With r2SCAN on r2SCAN+rVV10 geometries, we obtain for one CO2 molecule in densified vitreous SiO₂ (at one cell's bottleneck, in a ring of 8 Si and 8 O atoms, centred 1.85 Å from the nearest atom of the undisturbed glass, closest contact C to O 2.39 Å) (remark: not checked against measurements; the glass is a bond-switching model) a percolation barrier for permeation through the glass, measured from the free gas of 2.43 eV and an overall diffusion barrier along the optimal minimum-energy path (MEP) through the glass, referenced to the lowest-energy site of 2.15 eV.